chalcopyrite AgFeSe2 [I-42d] by DFT (PBEsol) (remark: without LO-TO splitting) -> highest zone-center phonon 277 cm⁻¹
Ge3O4 [P21/c] by optB86b-vdW (remark: doubtful: it includes the strain energy of another functional's geometry) -> formation energy -1.57 eV per atom
InAl6N7 [R3m], under uniaxial strain of +0.5% in the [0001] direction by SevenNet-0+D3(BJ) (machine-learned potential) -> energy relative to the unstrained cell 0.312 meV/atom, uniaxial stress, positive in tension 1.791 GPa
CuBC4N4 [P-43m] by GW (G0W0 from LDA) -> theoretical smallest direct gap 5.353 eV
TiMnRhGe [F-43m] by MACE-MPA-0 (machine-learned potential) -> formation energy -0.54 eV per atom
PdPtS4Cl4 [P-1] by rVV10 -> formation energy -0.50 eV per atom
Rb2Na4Ag2S3O [Pm] by DFT (PBEsol) (remark: doubtful: it relaxed to a cell whose proportions differ from the given one's by over 8%) -> bulk modulus 17 GPa
YAgCuSi2 [I-4m2] by r2SCAN meta-GGA -> phonon-limited resistivity at 300 K 11.0 μΩ cm
HfTiCu4In2 [P4/mmm] by PET-OMat-S (machine-learned potential) -> volume 15.8 Å³ per atom
TiV3O6 [R3] by r2SCAN meta-GGA (remark: doubtful: the gap is so narrow that the bands may be crossed or inverted) -> theoretical band gap 0.12 eV
LaRu2SiAs [I4mm], P = 2 GPa by r2SCAN meta-GGA -> change in volume -1.548 %
SrMgCuSi2 [I-4m2], at the lattice parameters of SrMgAuSi2 by DFT (PBEsol) -> resistivity from phonons at 300 K (in the basal plane) 12.81 μΩ cm, resistivity from phonons at 300 K (along c) 16.40 μΩ cm, electron-phonon coupling constant λ 0.219, electrons' mean free path at 300 K 15.73 nm